Calculated properties

When a freestanding [0001]-oriented nanowire, 1 nm in diameter, of tantalum disilicide (space group P6_222, no. 180) (36 atoms per repeat, as Ta12Si24, 300 K, current along the wire) is calculated with PBEsol + non-self-consistent spin-orbit coupling on rescaled r²SCAN geometries (remark: not checked against measurements; partly reconstructed from the ideal cut), the ballistic conductance (Fermi level shifted by -0.2 eV) is 2.27 G₀, the ballistic conductance (Fermi level shifted by -0.1 eV) is 2.32 G₀, the ballistic conductance (Fermi level shifted by +0.1 eV) is 2.27 G₀ and the ballistic conductance (Fermi level shifted by +0.2 eV) is 3.02 G₀.